First-principles data

Task: estimate the rev-vdW-DF2 result for wurtzite magnesium telluride.
Answer: energy relative to the P-3m1 structure -62.83 meV/atom

Task: estimate the PET-OMat-S (machine-learned potential) result for Ni$_{2}$RuSi$_{5}$Ti$_{2}$ (space group P4/mmm).
Answer: lowest optical phonon at the zone centre (negative if imaginary) 61.86 cm⁻¹

Q: What does LDA give for Ga$_{2}$STe$_{2}$ (space group Imm2)?
A: The mean electron effective mass is 0.29 electron masses.

Task: estimate the PBEsol result for Ni$_{3}$Pd$_{3}$Pt$_{2}$ (space group R3m) (at 16 GPa).
Answer: volume 12.6 Å³ per atom

Q: What does SOGGA11 give for yttrium titanium tantalate (space group P-31c)?
A: The bulk modulus is 141 GPa.

Task: estimate the PBEsol result for Br$_{6}$CsPSn (space group P312).
Answer: lowest optical phonon at the zone centre (negative if imaginary) -48.28 cm⁻¹

Task: estimate the PET-OMat-S (machine-learned potential) result for Ti2Ni4InGa (space group P4/mmm) (remark: without LO-TO splitting).
Answer: highest zone-center phonon frequency 245 cm⁻¹

Task: estimate the optB88-vdW result for CrB-type GeY (space group Cmcm).
Answer: density of states within about 0.2 eV of the Fermi level 0.533 states/eV per atom and mean Fermi velocity 4.525 10⁵ m/s

Q: What does r2SCAN+rVV10 give for Co$_{2}$Cu$_{5}$Ni$_{5}$ (space group C2/m)?
A: The net magnetic moment is 0.54 μB per atom.

Q: What does PET-OMat-S (machine-learned potential) give for CPbSiSn (space group Pmm2) (remark: without LO-TO splitting)?
A: The highest zone-center phonon frequency is 692 cm⁻¹.

Q: What does MACE-MPA-0 (machine-learned potential) give for beta-BaCu$_{2}$S$_{2}$ (+5.4% shear strain between [001] and [100]) (remark: without LO-TO splitting)?
A: The highest zone-center phonon frequency is 258 cm⁻¹.

Q: What does HSE06@PBE give for AsGa$_{2}$In$_{2}$P$_{3}$ (space group Pm)?
A: The calculated smallest direct gap is 0.959 eV.

Task: estimate the PBEsol+DMFT result for Mn2Fe3Co2Pt (space group C2/m) (+1.2% uniaxial strain along [001]).
Answer: largest lasting moment of a d shell in the paramagnet 3.380 μB and largest instantaneous moment of a d shell 3.578 μB

Q: What does PBEsol+SOC give for Al$_{3}$Co$_{2}$W$_{3}$ (space group P-62m) (on the lattice of Ti3Co2Al3)?
A: The density of states within about 0.2 eV of the Fermi level is 0.795 states/eV per atom.

Q: What does LDA give for β-oxygen (remark: doubtful: the pseudopotential, basis or grid may have caused an error)?
A: The volume is 14.8 Å³ per atom.

Q: What does PBEsol give for ErZnSn (space group P63/mmc)?
A: The volume is 21.8 Å³ per atom.

Task: estimate the BLYP result for FeGaRu$_{2}$ (space group Fm-3m) (at 6 GPa).
Answer: net magnetic moment 0.79 μB per atom

Task: estimate the r2SCAN+D4 result for Ba2MgS2Br2 (space group I4/mmm) (+3.6% biaxial strain in the (001) plane).
Answer: volume 30.5 Å³ per atom

Task: estimate the r²SCAN result for Au$_{3}$Bi$_{4}$La$_{3}$ (space group I-43d) (at 2 GPa).
Answer: volume 27.3 Å³ per atom

Task: estimate the rVV10 result for C$_{13}$H$_{10}$N$_{4}$Se$_{5}$ (space group C2) (remark: doubtful: the cells may differ in a second way, such as a distortion that only some of them made, so their differences needn't come from the stated change).
Answer: hole mass (harmonic mean over directions) 1.115 m_e

Task: estimate the HSE06 result for Li2MnCl4 (space group I-42m) (+2.4% biaxial strain in the (001) plane).
Answer: net magnetic moment 0.71 μB per atom

Task: estimate the MACE-MPA-0 (machine-learned potential) result for Cu$_{4}$Fe$_{3}$ (space group R3).
Answer: lowest optical phonon at the zone centre (negative if imaginary) 120.2 cm⁻¹

Q: What does rev-vdW-DF2 give for C$_{4}$F$_{4}$N$_{4}$SSe$_{3}$Sn$_{4}$ (space group Pm) (+1.5% biaxial strain in the (001) plane)?
A: The energy relative to the unstrained cell is 0.894 meV/atom and the mean in-plane stress, positive in tension is 0.528 GPa.

Q: What does PBEsol give for Cu$_{2}$LuO$_{2}$ScSe$_{2}$ (space group P4mm) (-1.5% uniaxial strain along [110]) (remark: doubtful)?
A: The mean electron effective mass is 0.22 electron masses.

Task: estimate the PBEsol result for Br$_{5}$ClRb$_{2}$Ti (space group I4mm).
Answer: lowest optical phonon at the zone centre (negative if imaginary) 12.77 cm⁻¹, mean electronic relative permittivity 4.202, onset of strong absorption (10 per μm) 1.814 eV, reflectance at 589 nm 26.30 %, refractive index at 589 nm 2.372 and extinction coefficient at 589 nm 1.226

Task: estimate the LDA result for C32H30O8S2 (space group P-1) (at 1.5 GPa) (remark: doubtful).
Answer: mean electron effective mass 3.59 electron masses

Q: What does LDA (VWN) give for Co$_{2}$W (space group Fd-3m) (no spin)?
A: The density of states within about 0.2 eV of the Fermi level is 1.650 states/eV per atom.

Task: estimate the TASK result for TaCaNO2 (space group P4mm).
Answer: mean electron effective mass 0.62 electron masses

Q: What does PBEsol give for manganese distannide (space group I4/mcm) (+2.4% uniaxial strain along [001])?
A: The lattice constant a is 6.474 Å, the lattice constant c is 5.446 Å, the density is 8.508 g/cm³, the mean distance to the nearest neighbour is 2.757 Å, the shortest distance from Sn to its first shell of neighbours is 2.774 Å and the longest distance from Sn to its first shell of neighbours is 3.463 Å.
Measurements on unstrained MnSn2 (tI12, I4/mcm) find a = 6.66 Å.

Task: estimate the LDA result for Co$_{2}$Pt (space group Cm).
Answer: net magnetic moment 1.23 μB per atom

Task: estimate the r2SCAN+D3(BJ) result for PdPt$_{3}$Se$_{8}$ (space group R-3m).
Answer: density of states within about 0.4 eV of the Fermi level 0.131 states/eV per atom

Q: What does WC give for La2Rh4Si4ON (space group P4/mmm)?
A: The density of states within about 0.4 eV of the Fermi level is 0.400 states/eV per atom.